Relaxed structures from a DFT study of Ti on In's site next to interstitial O in In2O3 (Ia-3); on the In site with 6 O at a mean 2.19 Å

They can include metastable forms, forms that only their symmetry keeps from distorting, and reference structures, such as a clean host or a free molecule. Many lattices were held, and may come from another functional. Learned potentials proposed many of the starting structures, and made any amorphous part.

A supercell with the defect (63 In, 97 O and 1 Ti atoms, charge +2, net moment 1 μB), relaxed in HSE06:
161
Lattice="0 -10.157 -10.157 0 -10.157 10.157 -10.157 0 10.157" pbc="T T T"
In -2.189 -10.145 -7.626
In -0.002 -7.623 -7.272
O -0.959 -11.573 -6.415
O -1.413 -8.821 -6.03
In -2.56 -12.328 -5.115
In 0.001 -10.174 -5.068
In -5.071 -10.144 -5.067
O -1.362 -13.849 -4.134
O -3.625 -8.828 -4.093
O -0.972 -6.506 -3.75
O -4.08 -11.574 -3.733
O -1.29 -11.294 -3.625
Ti -0.132 -12.863 -3.053
In -2.215 -15.283 -2.536
In -2.862 -10.177 -2.527
In -2.193 -5.077 -2.546
In -5.078 -12.693 -2.2
In -0.014 -7.621 -2.212
O -0.926 -13.756 -1.549
O -3.689 -14.252 -1.415
O -6.419 -11.131 -1.424
O -1.328 -9.2 -1.411
O -4.107 -8.746 -1.346
O -0.968 -3.663 -1.34
O -1.403 -16.551 -0.972
O -3.657 -11.497 -0.969
O -1.424 -6.431 -0.982
In -5.068 -15.227 0
In -2.547 -13.006 -0.001
In -7.619 -12.355 -0.004
In -5.093 -10.159 0.002
In -2.573 -7.952 -0.021
In -5.049 -5.11 -0.006
In -0.005 -5.092 -0.003
In -2.546 -2.882 -0.003
In -0.009 -9.999 0.156
O -3.642 -16.564 0.962
O -1.39 -11.468 0.97
O -6.507 -8.822 0.97
O -3.654 -6.426 0.972
O -1.433 -1.34 0.966
O -0.965 -18.89 1.344
O -1.332 -14.24 1.328
O -4.093 -13.801 1.348
O -6.056 -11.586 1.355
O -8.822 -11.132 1.417
O -3.743 -9.194 1.42
O -1.026 -8.664 1.385
O -6.418 -6.056 1.423
O -1.342 -4.111 1.422
O -4.113 -3.658 1.351
In -5.082 -7.623 2.193
In -0.002 -2.54 2.182
In -2.878 -15.223 2.529
In -7.282 -10.162 2.532
In -2.884 -5.08 2.531
In -2.226 -10.149 2.565
In -5.093 -12.702 2.891
In -5.044 -2.546 2.927
O -1.34 -16.192 3.633
O -4.104 -16.65 3.734
O -6.431 -14.256 3.67
O -9.183 -13.809 3.744
O -0.978 -11.579 3.722
O -3.75 -11.14 3.664
O -8.813 -9.206 3.678
O -6.048 -8.74 3.728
O -4.108 -6.496 3.73
O -1.347 -6.051 3.653
O -6.418 -4.1 3.656
O -3.726 -0.952 3.66
O -3.667 -13.894 4.113
O -6.541 -11.486 4.14
O -1.418 -8.817 4.117
O -8.744 -6.427 4.106
O -3.633 -3.744 4.127
In -7.604 -7.948 5.048
In -2.543 -17.425 5.071
In -5.093 -15.24 5.077
In -0.003 -15.229 5.076
In -7.64 -13.024 5.082
In -2.544 -12.362 5.086
In -5.066 -10.153 5.064
In -0.005 -10.167 5.081
In -2.548 -7.282 5.064
In -5.09 -5.081 5.07
In -7.618 -2.879 5.085
O -1.419 -13.894 6.049
O -3.654 -8.812 6.047
O -6.499 -6.423 6.043
O -6.525 -16.561 6.056
O -8.828 -11.585 6.229
O -6.129 -13.812 6.44
O -4.132 -11.583 6.426
O -9.176 -8.756 6.416
O -0.974 -6.479 6.414
O -6.04 -3.656 6.419
O -6.415 -19.336 6.502
O -3.747 -16.204 6.497
O -8.961 -14.205 6.522
O -1.356 -11.133 6.499
O -6.39 -9.167 6.477
O -3.733 -6.041 6.486
O -8.81 -4.112 6.502
In -5.075 -17.775 7.275
In 0 -12.698 7.278
In -5.064 -7.599 7.267
In -7.287 -15.23 7.624
In -2.888 -10.157 7.615
In -7.89 -10.081 7.563
In -7.273 -5.079 7.616
In -10.151 -17.777 7.949
In -5.088 -12.701 7.959
O -8.814 -16.181 8.721
O -3.728 -14.26 8.728
O -8.963 -12.522 8.73
O -9.834 -11.546 8.66
O -1.351 -9.17 8.733
O -8.81 -6.095 8.729
O -6.055 -16.663 8.811
O -6.544 -11.15 8.785
O -4.109 -8.725 8.806
O -6.041 -6.495 8.808
O -9.186 -1.415 8.812
O -8.741 -18.957 9.174
O -6.449 -13.915 9.21
O -3.707 -11.494 9.185
O -8.727 -8.893 9.174
O -6.485 -3.737 9.184
In -5.073 -10.116 10.148
In -7.605 -7.271 10.15
In -7.611 -17.436 10.157
In -10.128 -15.245 10.151
In 0 -10.155 10.151
In -2.529 -7.952 10.16
In -7.397 -12.452 10.37
O -6.502 -8.807 11.124
O -8.735 -3.745 11.122
O -8.712 -13.908 11.158
O -9.182 -16.665 11.494
O -8.762 -11.139 11.484
O -9.175 -6.519 11.491
O -5.954 -11.528 11.564
O -3.73 -9.166 11.577
O -6.409 -6.043 11.573
In -10.152 -12.693 12.349
In -5.068 -7.604 12.352
In -7.954 -15.261 12.715
In -7.252 -10.133 12.713
In -7.947 -5.071 12.678
In -10.149 -7.605 13.06
O -8.821 -9.199 13.791
O -9.186 -13.809 13.888
O -6.043 -8.722 13.898
O -6.492 -11.494 14.274
O -8.716 -6.423 14.254
In -7.612 -7.966 15.239
In -10.148 -5.121 15.186
O -8.74 -11.498 16.206
O -9.186 -8.73 16.563
In -7.961 -10.157 17.773
